Calculated properties

- one oxygen atom introduced into the amorphous WN structure, most stable position in a single cell, tungsten neighbors at 1.99, 2.11, 2.17 and 2.18 Å: DFT (r2SCAN) (remark: a learned potential made the glass) AIM charge of O -1.22 e, approximate partial atomic volume of oxygen 9.2 Å³, max. displacement u_max of the host atoms (reached by W) 0.54 Å
- bare Ir(111) slab, O atom (bonded to N) of intact adsorbed NO, surface concentration Γ = 0.98 nm⁻²: r²SCAN on r²SCAN+rVV10 geometries Bader effective charge of oxygen in the ground state -0.42 e, atoms-in-molecules (AIM) charge on O with the core vacancy present and its charge counted -0.43 e, adsorbate's uptake of Bader electrons in response to core ionisation (overstates the charge transfer) 0.95
- HZO (Pc, monoclinic), vacancy–F complex (VO–FO), polar orthorhombic phase, alternating Hf and Zr (001) planes, charge state +1, at the O site coordinated by 2 Hf (2.12–2.24 Å) and 2 Zr (2.15–2.26 Å) and the O site coordinated by 2 Hf (2.04–2.13 Å) and 1 Zr (2.17 Å): DFT (r2SCAN) Bader charge on a single O atom at 4.0 Å from the defect centre -1.34 e, Bader charge on a single O atom at 4.1 Å from the defect centre -1.33 e, Bader charge on a single O atom at 4.6 Å from the defect centre -1.33 e, Bader charge on a single O atom at 5.8 Å from the defect centre -1.33 e
- monoclinic HfO2 (P21/c), Au on Hf's site, charge -3, atom: O with 3 Hf at 2.04 to 2.15 Å, 2.4 Å from the defect: DFT (r2SCAN) ground-state partial charge on oxygen from Bader analysis -1.31 e, shift in the QTAIM atomic charge of O from its value in the defect-free crystal 0.04 e